Calculated properties

When In4Te3N (Pm-3m) is calculated with MS-B86bl (remark: doubtful: the cell and its end members may not have kept one structure), the mixing energy relative to InTe and InN in the Fm-3m structure is 467.5 meV per atom.